Simulation summary

Crystal	Symmetry	Case	Theory	Remark	Result	expt.
CdSnF₆	#148	tin-site aluminum (Al_Sn), 1 in 4	PBEsol+D3	-	net magnetic moment of the simulation cell (spin only) 1 μB; max. atomic spin moment m_s 0.157 μB	-
CdHgZnS₃	#156	(112̄0) surface, 6.1 Å film	PBE	-	ionization energy 5.86 eV	-
KYS2	R-3m	(11-20) surface, 10.1 Å film	r2SCAN	-	calculated minimum vertical band gap 2.403 eV	-
YInAl2O6	R32	-	PBEsol	-	ρ 5.864 g/cc; mean nearest-neighbour (NN) spacing 1.945 angstrom; unit-cell parameter a 5.222 angstrom; c-axis length 12.72 angstrom; mean Y–neighbor distance (3 nearest neighbors) 2.186 angstrom; mean In–neighbor distance (3 nearest neighbors) 2.107 angstrom	-
vacancy-ordered double perovskite cesium hexachlorostannate	-	-	PBEsol	-	unit-cell parameter a 10.34 angstrom; ρ 3.585 g/cc; mean nearest-neighbour (NN) spacing 2.719 angstrom; smallest interatomic separation 2.451 angstrom	a = 10.37 Å (K2PtCl6 type (J1_1))
Ag₂In₃	-	(0001)-oriented slab, about 12 Å thick, with Sn for the outermost In	r2SCAN+rVV10	doubtful	DOS within ~0.2 eV of E_F 0.276 states/eV per atom	-
4H-tin disulfide	-	2D form, 2 layers	PBEsol+D3(BJ)	-	ionization energy 6.62 eV	SnS2 (P-3m1): ionisation energy 6.54 eV
MnFe₂Co₂	#12	(001) surface, 13.3 Å film	PBEsol	-	work function Φ 4.43 eV	-